PET-OMAD-S (machine-learned potential) predicts that cubic Cd₃Pd [Pm3̄m] (+3% strain along the [001] axis, no transverse cell relaxation) has a total energy per atom referenced to zero strain of 7.157 meV atom⁻¹ and a tension-positive uniaxial stress of 3.678 GPa. PBE gives β-quartz silicon(IV) oxide (biaxial ε∥ = -1%, (0001) plane) a total energy per atom referenced to zero strain of 1.400 meV atom⁻¹ and an average in-plane stress (tensile positive) of -1.432 GPa. rev-vdW-DF2 gives trigonal AlGa₃N₃Sb [P3m1] (+3% (0001) biaxial strain, out-of-plane dimension fixed) a total energy per atom referenced to zero strain of 23.49 meV atom⁻¹ and an average in-plane stress (tensile positive) of 7.780 GPa. GFN1-xTB (tight binding) predicts that In2Ga2N3As [Pmm2] (+1% biaxial strain in the (100) plane) has a total energy per atom referenced to zero strain of 1.512 meV atom⁻¹ and an average in-plane stress (tensile positive) of 1.428 GPa.